DFT results

CsLiCl2 in P4/nmm was studied in PBE, where its Voigt–Reuss–Hill shear modulus equals 7.21 GPa, its Young's modulus (Voigt–Reuss–Hill average) equals 19.04 GPa, its C11 equals 28.55 GPa, its C12 equals 25.19 GPa, its C13 equals 5.71 GPa and its C33 equals 31.70 GPa. Within vdW-DF-C09, NbS8Sn3 in P-3m1, #164 is found to have a Voigt–Reuss–Hill shear modulus of 23.51 GPa, a Young's modulus (Voigt–Reuss–Hill average) of 59.60 GPa, a C11 of 120.7 GPa, a C12 of 40.95 GPa, a C13 of 22.12 GPa and a C33 of 39.36 GPa.